Computed values

Q: What does HSE06//r2SCAN+rVV10 give for bare m-HfO₂(001) in a rearranged geometry after 1:2 exchange of oxygen for fluorine at 0.9 O sites/nm² (1.05 nm² supercell) (remark: a rebuilt layer, which a real surface needn't reach)?
A: The shift of the vacuum level from the unmodified surface (against the potential deep in the slab) is -0.08 eV.

Task: estimate the HSE06//r2SCAN+rVV10 result for Si(110), with one H on each top Si atom, after adsorbing 4.8 HCl per nm² (1.25 nm² cell) (remark: a rebuilt layer, which a real surface needn't reach; r2SCAN+rVV10 missed its lab check on level shifts).
Answer: shift of the vacuum level from the unmodified surface (against the potential deep in the slab) 0.87 eV

Q: What does r2SCAN+rVV10 give for initially clean rutile TiO₂(110) with 2.6 O atoms per nm² each replaced by 2 Br atoms (1.15 nm² supercell) (remark: a rebuilt layer, which a real surface needn't reach; sensitive to the slab's thickness)?
A: The shift of the vacuum level from the unmodified surface (against the potential deep in the slab) is 0.78 eV.